DFT results

Xe in No. 225 was studied in r2SCAN (remark: doubtful: it includes the strain energy of another functional's geometry), where its energy relative to the hcp structure equals 1.81 meV/atom. Kr in Fm-3m was studied in MS1 (remark: doubtful: it includes the strain energy of another functional's geometry), where its energy relative to the hcp structure equals 0.43 meV/atom.